aqueous-phase [Cd(C2H4NO2)(OH)(H2O)3], octahedral, singlet, ligand bound by 1 amine N and 1 carboxyl O; ligand, in any protonation state: glycinate by B3LYP-D4/C-PCM with 12 explicit outer waters => mean coordination bond length ⟨Cd–N(amine)⟩ 2.306 Å, mean length of the Cd–O bonds to the ligand's carboxyl donors 2.423 Å, average Cd–OH bond length 2.196 Å, average Cd–OH₂ bond length 2.429 Å, number of H-bonds donated to outer-shell waters 9, number of hydrogen bonds accepted from outer-sphere water molecules 6